Li substituting for Pd (site 2 of 2) in WPd3 [I4/mmm] (16.7% Li) was studied in revTPSS, where its density of states within about 0.4 eV of the Fermi energy equals 0.734 states/eV per atom.

Within r2SCAN, tetragonal Zr2N2O (101) [#139] (slab thickness = 7.5 Å) is found to have a γ_surf of 1.1 J/m2.

Within HISS+SOC, monoclinic Ag2TeS3 (010) [#9] (slab thickness = 17.0 Å) is found to have an E_vac − E_CBM of 3.3 eV.

Te replacing P (Te_{P}) (6-fold site) in hexagonal Mo2P3 [#187] (1 in every 21 substituted) was studied in PBEsol, where its substitutional energy equals 3.2 eV.

Pb5CdS6 [C2/m] was studied in SCAN, where its hole effective mass (harmonic mean over directions) equals 0.473 m₀.

monoclinic BiGa2In6 (110) [#12] (slab thickness = 8.5 Å) was studied in r2SCAN, where its density of states within about 0.2 eV of the Fermi energy equals 0.378 states/eV per atom.

The (110) surface of Nb4Mo [I4/m] (10.3 Å film) was studied in r2SCAN, where its density of states within about 0.2 eV of the Fermi energy equals 1.006 states/eV per atom.

Within r²SCAN+SOC, Zr replacing Ti (Zr_{Ti}) in orthorhombic CuPdRhTi [#47] (1 in every 8 substituted) (remark: doubtful: it includes the strain energy of another functional's geometry) is found to have a substitutional energy of -0.2 eV.

The (11-20) surface of GaAl2N2P [P3m1] (10.0 Å film) was studied in HSE06 (remark: doubtful: it includes the strain energy of another functional's geometry), where its γ_surf equals 0.6 J/m2.

Within LDA, orthorhombic GaCu2AgS4 [#42] is found to have a density of states within about 0.4 eV of the Fermi energy of 0.582 states/eV per atom.

orthorhombic HgCs2Br (001) [#63] (slab thickness = 5.2 Å) was studied in PBEsol, where its calculated band gap equals 0.0 eV.

tetragonal Zn4Pt5W (101) [#123] (slab thickness = 11.0 Å) was studied in HSE06 (remark: doubtful: it includes the strain energy of another functional's geometry), where its γ_surf equals 2.0 J/m2.

monoclinic Bi2Mg [#12] was studied in LDA, where its density of states within about 0.2 eV of the Fermi energy equals 0.409 states/eV per atom.

The (010) surface of Hf5Ga [Cmmm] (6.5 Å film) was studied in SCAN+rVV10, where its work function equals 4.1 eV.

Within LDA, orthorhombic Ti3NSe (110) [#63] (slab thickness = 12.2 Å) is found to have a calculated band gap of 0.0 eV.

Within WC, tetragonal MoLu2O6 (101) [#121] (slab thickness = 7.7 Å) (remark: doubtful: it includes the strain energy of another functional's geometry) is found to have a γ_surf of 0.7 J/m2.

Within r2SCAN, Sn substituting for Al (site 1 of 3) in Ga5Al3As7Sb [Pm] (1 in 6) (remark: doubtful) is found to have a substitutional energy of 1.9 eV.

A 2D sheet of monoclinic TaZr4S10 [#12] (1 ML) was studied in rVV10, where its cleaving energy equals 0.4 J/m2.

Si replacing N (Si_{N}) in orthorhombic In4NP3 [#25] (1 in every 4 substituted) was studied in MACE-MPA-0 (machine-learned potential), where its substitutional energy equals 0.2 eV.

alpha-sodium metavanadate was studied in HSE06, where its minimum nearest-neighbour distance equals 1.619 Å.

Within HSE06, a neutral Rh-on-Ir antisite (Rh_{Ir}) in tetragonal Rh9IrTi2 [#123] (simulation box of 48 atoms) is found to have a density of states within about 0.4 eV of the Fermi energy of 0.587 states/eV per atom.

rhombohedral ZnTaTiC (11-20) [#160] (slab thickness = 4.6 Å) was studied in HSE06 (remark: doubtful: it includes the strain energy of another functional's geometry), where its γ_surf equals 2.6 J/m2.

Within HSEsol, I replacing Te (I_{Te}) (site 2 of 4) in a sheet of MoTaTe4 (1 in every 24 substituted) is found to have a density of states within about 0.4 eV of the Fermi energy of 0.290 states/eV per atom.

Within HSE06, Al replacing Zn (Al_{Zn}) in rhombohedral ZnCa [#166] (1 in every 14 substituted) is found to have a density of states within about 0.4 eV of the Fermi energy of 0.593 states/eV per atom.

monoclinic AlAuAg4Cu3 [#8] was studied in HSE06, where its calculated band gap equals 0.0 eV.

The (010) surface of Hg3STe2 [Cmc21] (11.5 Å film) was studied in HSE06, where its calculated Eg (direct) equals 1.119 eV.

hexagonal TlGd2 [#194] was studied in HISS, where its magnetic moment equals 5.1 μ_B/atom.

Within HSE06, a (11-20) film of Sc4InAl (about 7 Å thick, with Cd for the outermost Al) (remark: doubtful: this k-mesh is coarse for a metal) is found to have a work function of 3.9 eV.

tetragonal NiYLa2 [#99] was studied in HSE06, where its density of states within about 0.4 eV of the Fermi energy equals 0.999 states/eV per atom.

Within v2-sregTM, monoclinic ZnGePAs [#9] is found to have a hole effective mass (harmonic mean over directions) of 0.176 m₀.

The (001) surface of SrMg2Pt [Cmcm] (12.2 Å film) was studied in vdW-DF-C09, where its density of states within about 0.2 eV of the Fermi energy equals 0.430 states/eV per atom.

Within PBEsol, cubic GaNiMnV [#216] is found to have a 589 nm reflectivity of 59.45 %, an optical constant n at 193 nm of 1.404 and an absorption index k at 193 nm of 1.896.